When N₂H₄(a) → 2 NH₂(a) over Mo(110) is calculated with RPBE//rev-vdW-DF2 (remark: not checked against measurements), the reaction energy relative to isolated adsorbed species, without coadsorbate interactions is -2.57 eV.

When the reaction OMe* → O* + CH3* (ligand's decomposition on a metal; following MeOH → OMe* + H) on bare Ru(0001) (1.01 nm² cell) is calculated with rev-vdW-DF2//r2SCAN+rVV10 (remark: not checked against measurements), the reaction energy is -0.85 eV and the ΔE_r (product at best site found) is -0.96 eV.

We ran ωB97M-V//r2SCAN+rVV10 on the reaction O-[C2H6ClSi]* + Ru(EtCp)2 → O-Ru(EtCp)* + [C2H6ClSi]EtCp (Ru(EtCp)2 = bis(ethylcyclopentadienyl)ruthenium) at a full inhibitor layer of dichlorodimethylsilane (bound by SiMe2Cl2 + H* → SiC2H6Cl* + HCl; 2.8 per nm²), less one molecule per cell, on non-crystalline SiO₂ with 4.1 surface OH groups per square nanometer (1.45 nm² surface unit cell) (remark: not checked against measurements; one patch of a glass that a learned potential made; the slab has a lower form) and found that its reaction energy including product desorption, relative to the separated reactants is 3.26 eV.